With rev-vdW-DF2//r2SCAN+rVV10, we obtain for H2 adsorbed on a full inhibitor layer of 3-hexyne (bound by hexyne + H* → C6H11*; 2.8 per nm²) on OH-covered wurtzite CoO(0001) (5.7 bridging OH/nm²) as a model for the native oxide on Co (1.40 nm² periodic slab model) (remark: r2SCAN+rVV10 missed its lab check on layers' densities and losses; this method nearly closes the oxide's gap) a non-dissociative adsorption energy (negative if bound) of -0.06 eV.
With r2SCAN+rVV10, we obtain for SiHCl3 adsorbed on germanium (100) surface, 2×1 dimer reconstruction, with one hydrogen atom on each dimer atom (1.28 nm² periodic slab model) (remark: not checked against measurements) a non-dissociative adsorption energy (negative if bound) of -0.32 eV.